DFT results

HSE predicts that AuRh [Fddd, #70] has a calculated bandgap of 0.00 eV.
HSE03 gives Sn₂Cu₂Ag [P6̄m2, #187] (in the PdCu₂Sn₂ lattice) a calculated bandgap of 0.00 eV.
DSH gives Li2SnO3 [Cmmm] a calculated bandgap of 5.87 eV.
BLYP gives ZnRu₂La₂ [Immm, #71] a calculated bandgap of 0.00 eV.